Formula	Symmetry	Case	Functional	Remark	Result
CaYCuSTe2	No. 63	Sr at the Ca position, 1/6 substitution	r2SCAN meta-GGA	-	substitutional energy -0.42 eV
(001)-oriented BaMgO2 surface	No. 62	6.0 Å slab	HSE06+BSE	-	exciton binding energy (lowest direct state) 1.293 eV; optical gap (lowest bright exciton) 2.902 eV
(110)-oriented Ti4AgAl5 surface	No. 123	6.0 Å slab	r2SCAN meta-GGA	-	electronic DOS in a window of about ±0.2 eV centered on the Fermi energy 1.010 states/eV per atom
Zn3V2O8	Cmce	Hf substituting for V, 1 in 4	HSE06 hybrid DFT	doubtful	net spin magnetisation per cell 0.000 Bohr magnetons; largest atomic spin magnetic moment 0.122 Bohr magnetons